Simulation summary

compound & case & method & remark & dissociation energy at 0 K [eV] \\
\hline
the gas-phase dissociation Ga(SMe)3⁻ → Ga(SMe)2⁻ + SMe & - & ωB97M-V//ωB97X-D3(BJ) & not checked against measurements & 1.88 \\
gas-phase dissociation MgH(OiPr)⁻ → Mg(OiPr) + H⁻ & - & ωB97M-V//ωB97X-D3(BJ) & not checked against measurements & 2.43 \\
loss of PF$_{3}$ from gas-phase RhH(PF$_{3}$)$_{2}$⁺ to form RhH(PF$_{3}$)⁺ & - & ωB97M-V//ωB97X-D3(BJ) & not checked against measurements & 1.42 \\
SF$_{5}$Br⁻(g) → SF$_{4}$Br⁻(g) + F(g) & - & ωB97M-V//ωB97X-D3(BJ) & not checked against measurements & 2.35 \\
gas-phase dissociation ZnEt(NCO)⁻ → ZnEt⁻ + NCO & - & ωB97M-V//ωB97X-D3(BJ) & not checked against measurements & 4.04 \\
the gas-phase dissociation AlH2Et⁻ → AlHEt + H⁻ & - & ωB97M-V//ωB97X-D3(BJ) & not checked against measurements & 3.00 \\
gas-phase dissociation PO(OMe)2⁻ → PO(OMe)⁻ + OCH3 & - & ωB97M-V//ωB97X-D3(BJ) & not checked against measurements & 3.86 \\
loss of NiPr$_{2}$ from gas-phase ZnCl(NiPr$_{2}$)⁺ to form ZnCl⁺ & - & ωB97M-V//ωB97X-D3(BJ) & not checked against measurements & 4.37 \\
Si$_{2}$HCl$_{5}$⁻(g) → Si(SiCl$_{3}$)Cl$_{2}$⁻(g) + H(g) & parent molecule: pentachlorodisilane & ωB97M-V//ωB97X-D3(BJ) & not checked against measurements & 1.57 \\
gas-phase fragmentation of the loose ion–neutral complex SiCl$_{2}$(OH$_{2}$)⁻ to Cl⁻ + SiCl(OH$_{2}$) & - & ωB97M-V//ωB97X-D3(BJ) & not checked against measurements & 2.00 \\
gas-phase dissociation GeMe2(tBu)⁻ → GeMe(tBu) + CH3⁻ & - & ωB97M-V//ωB97X-D3(BJ) & not checked against measurements & 3.38 \\
gas-phase dissociation Ge(O)Me2⁺ → GeMe2⁺ + O & - & ωB97M-V//ωB97X-D3(BJ) & not checked against measurements & 3.75 \\
reaction SeOF$_{2}$⁺(g) → SeOF(g) + F⁺(g) & - & ωB97M-V//ωB97X-D3(BJ) & not checked against measurements & 9.32 \\
gas-phase dissociation Sc(vinyl)Cl2⁻ (rearranged) → Sc(vinyl)Cl⁻ + Cl & - & ωB97M-V//ωB97X-D3(BJ) & not checked against measurements & 5.63 \\
reaction TiCl$_{4}$(CO)⁺(g) → TiCl$_{3}$(CO)(g) + Cl⁺(g) & - & ωB97M-V//ωB97X-D3(BJ) & not checked against measurements & 5.64 \\
the gas-phase dissociation SnHMe3⁺ → SnMe3⁺ + H & - & ωB97M-V//ωB97X-D3(BJ) & not checked against measurements & 0.68 \\
gas-phase dissociation BMe2Br⁺ → BMe2 + Br⁺ & - & ωB97M-V//ωB97X-D3(BJ) & not checked against measurements & 6.23 \\
gas-phase dissociation Ni(MeCp)F⁻ → NiF + MeCp⁻ & - & ωB97M-V//ωB97X-D3(BJ) & not checked against measurements; the double hybrid and the other functionals disagree & 3.05 \\
gas-phase dissociation Ge(OAc)2⁻ (rearranged) → Ge(OAc) + OAc⁻ & - & ωB97M-V//ωB97X-D3(BJ) & not checked against measurements & 1.65 \\
gas-phase dissociation CF3COMe⁺ → CF3⁺ + CH3CO & parent molecule: 1,1,1-trifluoroacetone & ωB97M-V//ωB97X-D3(BJ) & not checked against measurements & 2.12 \\
the gas-phase dissociation ZrCl2(OH)2⁻ → ZrCl2(OH)⁻ + OH & - & ωB97M-V//ωB97X-D3(BJ) & not checked against measurements & 4.89 \\
breakup of the free Rh(N$_{2}$)⁺ cation into a neutral Rh atom and the fragment ion N$_{2}$⁺ & - & ωB97M-V//ωB97X-D3(BJ) & not checked against measurements; unsure, as CCSD(T) disagrees; a ground state's spin is unsure; an atom's spin-orbit lowering may be too small & 9.72 \\
the gas-phase dissociation SH(NEtMe)⁻ (in loosely held pieces) → S(NEtMe)⁻ + H & - & ωB97M-V//ωB97X-D3(BJ) & not checked against measurements & 1.87 \\
gas-phase dissociation AsH2(OMe)⁺ → AsH2 + OCH3⁺ (rearranged) & - & ωB97M-V//ωB97X-D3(BJ) & not checked against measurements & 0.78 \\